With HSE06, we obtain for O-site N in corundum-type Ga$_2$O$_3$ (charge state -1) a N–Ga distance to the 2 nearest Ga neighbors of 1.88 angstrom, a N–Ga stretching force constant for the 2 nearest Ga neighbors of 12.1 eV/Å², a d(N–Ga) for the 3rd–4th nearest Ga atoms of 1.97 angstrom and a N–Ga stretching force constant for the 3rd to 4th nearest Ga atoms of 7.2 eV/Å².